Calculated properties

ωB97X-D3(BJ) run on gaseous Mg(OH)(hfac)⁻, doublet, anion of: (hexafluoroacetylacetonato)(hydroxo)magnesium finished: charge on the Mg atom from Hirshfeld population analysis (HPA) = 0.64 e, Hirshfeld charge on the hydroxyl group = -0.44 e, Hirshfeld group charge of the hexafluoroacetylacetonato ligand = -1.19 e, Hirshfeld spin density on Mg = 0.02, unpaired spin population on the hydroxyl ligand from Hirshfeld analysis = 0.00, hfac Hirshfeld spin = 0.98